compound; space group; case; theory; remark; result
gaseous Fe(CO)4(PF3); -; name: tetracarbonyl(trifluorophosphine)iron; G0W0@ωB97X-D3(BJ)//ωB97X-D3(BJ); not checked against measurements; "BE of occupied level 13 (levels counted from the highest, degeneracies grouped) 17.3 eV; BE of occupied level 14 (levels counted from the highest, degeneracies grouped) 17.3 eV; BE of occupied level 15 (levels counted from the highest, degeneracies grouped) 17.5 eV; BE of occupied level 16 (levels counted from the highest, degeneracies grouped) 18.7 eV; BE of occupied level 17 (levels counted from the highest, degeneracies grouped) 19.1 eV; BE of occupied level 18 (levels counted from the highest, degeneracies grouped) 19.5 eV"
4H-SiC; P63mc; interstitial Ir, 4H polytype, charge 0, spin 1/2, about C1 symmetry, nucleus: C with 4 Si at 1.82 to 2.06 Å and 1 Ir at 2.15 Å, 3.36 Å from the atom with the most spin; r2SCAN on HSE06 geometries; in a test radical the isotropic part was over 25% off the all-electron value; "A_iso(¹³C) 5.31 MHz; ¹³C anisotropic hyperfine parameter b (A∥ = a + 2b) 6.56 MHz"
elementary step CH3CH(CH3)OH* → CH3CH(CH3)O* + H* on Cl-covered Rh(111) with 6.0 preadsorbed Cl atoms per nm²; -; A = 1.01 nm²; harmonic transition-state theory on rev-vdW-DF2; "this method missed its lab check on clean surfaces' barriers; any barrier to entering the layer is left out; may be too fast, as any rise to the separated fragments isn't counted"; log10 of the reactive sticking coefficient at 300 °C, neglecting site blocking by the layer -5.4
Re at the coincidence interface of Mo(110) with Ti(0001); -; one solute atom per 1.05 nm², matched at 15:14 surface cells, rotated by 0.4°, Ti strained by 1.4% and -0.6%; RPBE; "the same calculation in r2SCAN missed its lab check; an idealized interface, with no sites tried inside the Ti; the partner has distorted; a lower, rearranged form isn't counted; may depend strongly on the coverage; the host has moments that may be an artifact"; effect of solute on work of separation, per solute atom, Rice-Wang (positive = cohesion-enhancing, negative = embrittling), Ti-side fracture surface carrying the solute 1.80 eV
Li_Ta in a-Ta40W35Si25; -; mean of the per-site values; r²SCAN; a learned potential made the glass; "Bader charge of Li 0.83 e; VB(Li) 3.0 Å^3; local moment on the Li atom 0 μB; nearest-neighbour distance from Li 2.45 angstrom"
reaction CoO(EtCp)* → Co(EtCp)* + O* on Co(0001); -; -; RPBE//rev-vdW-DF2; this method puts whole depositions too far uphill; reaction energy E_rxn, non-interacting separate adsorbates 0.04 eV
rock salt ZnS with Ca on 33.3% of the cation sites; -; stress-free, one quasi-random Zn32Ca16S48 cell; r2SCAN+rVV10; this method missed its lab check; ΔE relative to wurtzite 138.3 meV per formula unit
one adsorbed Pb atom on an Pt(111) substrate; -; -; transition-state theory on RPBE with r2SCAN+rVV10's prefactor; the same calculation in r2SCAN+rVV10 missed its lab check on barriers; "single-path hopping rate in the most favourable direction at 25 °C 1.1e+10 s⁻¹; single-path hopping rate in the most favourable direction at 100 °C 2.9e+10 s⁻¹"